Si vacancy near the SiO2/4H-SiC interface, with SiO2 on both polar faces, Si-terminated (0001) 4H-SiC/SiO2 interface 1, site 5.8 Å from it on the 4H-SiC side, bonded to 4 C / DFT-HSE06 (remark: one site in one model; shallow levels aren't counted; the defect moves or rebonds away from this site) / stable charge state in the p-type limit (EF at the top of the 4H-SiC valence band): 2 e / q(EF = EC), 4H-SiC: -2 e